Simulation summary

| formula | symmetry | functional | calculated Eg [eV] | experimental value |
|---|---|---|---|---|
| In₂SSe | P6̄m2 | GW (G₀W₀@PBE) | 1.1 | - |
| 8H-ZnS | P63mc | WC | 2.1 | band gap 3.83 eV (8H) |
| Cr2GaAs | P21 | PBEsol | 0.0 | - |
| Fe₆Ta₇ | R3̄m | PBEsol | 0.0 | - |